When adsorbed SiH₂OC(CH₃)(CHC(CH₃)(O)) on Ir(100) is calculated with rev-vdW-DF2, the nearest surface Ir distance from adsorbate C is 2.10 angstrom, the nearest surface Ir distance from adsorbate O is 2.00 angstrom, the nearest surface Ir distance from adsorbate Si is 2.35 angstrom, the longest C-C bond length in the adsorbate is 1.52 angstrom, the longest C-O bond length in the adsorbate is 1.42 angstrom and the O–Si bond length in the adsorbate is 1.78 angstrom.